* glassy InGaZnO4, In atom (bonded to 5 O; 3.88 Å from the defect) at an O vacancy holding one H (charge +1; as H on metal; the missing O was bonded to 2 In and 1 Zn; nearest metals In at 2.0 Å, In at 2.2 Å, Zn at 2.6 Å, Ga at 3.4 Å and Ga at 3.6 Å): r2SCAN meta-GGA (remark: such values missed their lab check, which had only other elements; a learned potential made the glass; includes a lasting rearrangement of the glass) quadrupole coupling C_Q of ¹¹⁵In 194 MHz, field-gradient asymmetry η 0.79